Calculated properties

Q: What does r²SCAN give for rhombohedral NaSb(BO₃)₂ (space group R3̄)?
A: The magnetic moment is 0.00 μB per atom.

Q: What does r²SCAN give for hexagonal Hf₂PdPt₅(213̄0) (space group P6̄2m)?
A: The surface energy is 2.13 J/m².

Q: What does r²SCAN+rVV10 give for tetragonal LaCoGe(001) (space group P4/nmm)?
A: The work function is 2.20 eV.

Q: What does vdW-DF3-opt2 give for TlBiCl6 (space group C2/m)?
A: The formation energy is -0.94 eV per atom.